DFT results

Formula  Symmetry  System  Method  Remark  Result
β-Si3N4  -  Mg-O pair (Mg_Si–O_i), charge -1, spin 1/2, about Cs symmetry, nucleus: N with 3 Si at 1.74 Å, 2.97 Å from the atom with the most spin  hybrid DFT (HSE06)  -  isotropic ¹⁴N hfcc 0.63 MHz; ¹⁴N anisotropic hyperfine constant b (A∥ = a + 2b) 0.95 MHz; ¹⁴N quadrupole coupling constant e²qQ/h -2.44 MHz; electric field gradient asymmetry parameter 0.06; N↑ − N↓ in the atom's Voronoi cell 0.014 electrons; atomic p spin population ρp (PAW sphere) 0.010 electrons
wurtzite GaN  -  Sc-F pair (Sc_Ga–F_i), charge 0, spin 1/2, about Cs symmetry, nucleus: Sc with 1 F at 1.94 Å and 4 N at 2.04 to 2.46 Å, part of the defect, 3.12 Å from the atom with the most spin  PBEsol on HSE06 geometries  this charge is never the stable one  N↑ − N↓ in the atom's Voronoi cell -0.001 electrons
4H-SiC  P63mc, no. 186  Mg-Ti pair (MgSi–TiSi), 4H polytype, charge 0, spin 1, on the quasi-cubic site of Si and the quasi-cubic site of Si, about C1 symmetry, nucleus: Si with 4 C at 1.84 to 1.88 Å, 3.78 Å from the atom with the most spin  hybrid DFT (HSE06)  the ground state is unsure  N↑ − N↓ in the atom's Voronoi cell -0.001 electrons; integrated s spin density inside the atomic PAW sphere -0.003 electrons; atomic p spin population ρp (PAW sphere) -0.006 electrons; atomic d spin population ρd (PAW sphere) 0.008 electrons
β-Ga2O3  -  Be-Li pair (Be_Ga–Li_i), charge +1, spin 1/2, on the Ga site with 4 O at a mean 1.84 Å, about Cs symmetry, nucleus: O with 4 Ga at 1.89 to 2.11 Å, 2.63 Å from the atom with the most spin, mean of 2 alike  hybrid DFT (HSE06)  -  isotropic hyperfine parameter a for ¹⁷O -7.26 MHz; electron–nuclear dipolar coupling constant T for ¹⁷O (A∥ = A_iso + 2T) -8.11 MHz; quadrupolar coupling constant χ of oxygen-17 -2.24 MHz; electric field gradient asymmetry parameter 0.63; N↑ − N↓ in the atom's Voronoi cell 0.043 electrons; integrated s spin density inside the atomic PAW sphere 0.001 electrons
cubic Y2O3  Ia-3  Ca on Y's site next to Si on Y's site, charge -1, spin 1/2, on the Y site with 6 O at a mean 2.28 Å and the Y site with 6 O at a mean 2.28 Å, about C1 symmetry  r2SCAN on HSE06 geometries  this charge is never the stable one  N↑ − N↓ summed over all Ca atoms 0.00 electrons; N↑ − N↓ summed over all O atoms 0.38 electrons; N↑ − N↓ summed over all Si atoms 0.01 electrons; N↑ − N↓ summed over all Y atoms 0.61 electrons
c-BN  -  Cu on B's site, charge 0, spin 1, about C2v symmetry, nucleus: Cu with 4 N at 1.79 to 1.82 Å, part of the defect and with the most spin  r2SCAN on HSE06 geometries  -  N↑ − N↓ in the atom's Voronoi cell 0.754 electrons
rutile GeO2  P42/mnm  vanadium (V, which isn't a vacancy) on Ge's site, charge 0, spin 1/2, about D2h symmetry, nucleus: O with 3 Ge at 1.88 to 1.91 Å, 3.34 Å from the atom with the most spin, mean of 4 alike  hybrid DFT (HSE06)  -  isotropic hyperfine parameter a for ¹⁷O -0.52 MHz; electron–nuclear dipolar coupling constant T for ¹⁷O (A∥ = A_iso + 2T) -0.27 MHz; quadrupolar coupling constant χ of oxygen-17 8.02 MHz; electric field gradient asymmetry parameter 0.07; N↑ − N↓ in the atom's Voronoi cell 0.001 electrons
cubic AlSb  -  Ar at an interstitial site (Ar_i)  DD-RSH-CAM  a lower state may be missing; this method missed its lab check  sole stable charge state 0.00 e